Computed values

clean Si(111)-2×2 with adatoms, band of the antisymmetric Si-H stretch of SiH3 bonded to Si (4 modes per cell) at the reacting site after the step Si2H6(g) → SiH3* + SiH3* (at an adatom and the nearest rest atom (bare Si and bare Si)), cell area 1.5 nm² by GGA-PBEsol (remark: not checked against measurements; the product may have lower forms) => infrared intensity (per cell, field normal to the surface) 0.1 km/mol
SiO2(101) (α-cristobalite, 4.9 single silanols/nm²), band of the Si-O stretch of OH bonded to Si (mixed with the motion of the slab's own bonds; bend of OH bonded to Si; the higher in wavenumber of 2 such; one mode per cell) at the reacting site after the step O-H* + SiPh(OMe)3 → O-SiPh(OMe)2* + MeOH, cell area 1.6 nm² by rev-vdW-DF2 (remark: not checked against measurements; the product may have lower forms) => infrared intensity (per cell, field normal to the surface) 9.0 km/mol
(0001)-oriented β-Si3N4 with 6.0 NH2 and 6.0 NH surface species per nm², band of the antisymmetric N-H stretch of weakly hydrogen-bonded NH2 bonded to Si (2 modes per cell) at the reacting site before the step N-H* + SiMe2(NMe2)2 → N-SiMe(NMe2)2* + CH4, cell area 1.5 nm² by GGA-PBEsol (remark: not checked against measurements) => infrared intensity (per cell, field normal to the surface) 15 km/mol
hydroxylated α-Al2O3(0001) slab bearing 15.3 bridging OH per square nanometer of surface, band of the C-C stretch of CH bonded to two C and Hf (mixed with the bend of CH bonded to two C and Hf; the 4th highest in wavenumber of 4 such; one mode per cell) at the reacting site after the step O-H* + Hf(MeCp)2Me(OMe) → O-Hf(MeCp)2(OMe)* + CH4, cell area 1.4 nm² by rev-vdW-DF2 (remark: not checked against measurements; the product may have lower forms) => infrared intensity (per cell, field normal to the surface) 0.1 km/mol
clean Si0.75Ge0.25(001)-2×1, band of the bend of SiH bonded to Ge and two Si (2 modes per cell) at the reacting site after the step Si2H6(g) → Si2H5* + H* (at the two atoms of one dimer (bare Si and bare Si)), cell area 2.4 nm² by GGA-PBEsol (remark: not checked against measurements; the product may have lower forms) => infrared intensity (per cell, field normal to the surface) 0.0 km/mol
otherwise hydrogen-terminated Ge(110) surface, band of the bend of GeH bonded to two Ge (the lower in wavenumber of 2 such; one mode per cell) at the reacting site after the step GeH3* → GeH* + H2(g) (at two bonded surface atoms (Ge-GeH3 and Ge-H)), cell area 1.4 nm² by rev-vdW-DF2 (remark: not checked against measurements; the product may have lower forms) => infrared intensity (per cell, field normal to the surface) 0.0 km/mol
hydroxylated monoclinic HfO2(-111), with 2.3 terminal OH and 2.3 bridging OH per nm², band of the bend of OH bonded to two Hf (the 2nd highest in wavenumber of 3 such; one mode per cell) at the reacting site after the step O-H* + MoO2Cl2 → O-MoO2Cl* + HCl, 1.3 nm² cell by rev-vdW-DF2 (remark: not checked against measurements; the product may have lower forms) => infrared intensity (per cell, field normal to the surface) 2.3 km/mol
bare molybdenum (110) substrate, band of the rock of CH3 bonded to C (mixed with the twist of CH2 bonded to C and S; the higher in wavenumber of 2 such; one mode per cell) at the reacting site after the step EtSH → SEt* + H* (EtSH dissociates at a bond to H), cell area 1.1 nm² by rev-vdW-DF2 (remark: not checked against measurements; the product may have lower forms) => infrared intensity (per cell, field normal to the surface) 0.1 km/mol
otherwise H-terminated Si0.25Ge0.75(001)-(2×1), band of the Si-Ge stretch of GeH3 bonded to Si (mixed with the motion of the slab's own bonds; 2 modes per cell) at the reacting site after the step Ge2H6(g) → GeH3* + GeH3* (at the two atoms of one dimer (bare Si and bare Si)), cell area 2.5 nm² by GGA-PBEsol (remark: not checked against measurements; the product may have lower forms; rough, from few k-points) => infrared intensity (per cell, summed over both in-plane directions) 9.9 km/mol